First-principles data

Compound  Space group  Case  Functional  Lattice constant a [Å]  Lattice constant b [Å]  Lattice constant c [Å]  Density [g/cm³]  Mean distance to the nearest neighbour [Å]  Shortest distance from In to its first shell of neighbours [Å]
Cu2In  Cmcm  P = 2 GPa  r2SCAN meta-GGA  8.728  4.681  4.307  9.132  2.572  2.680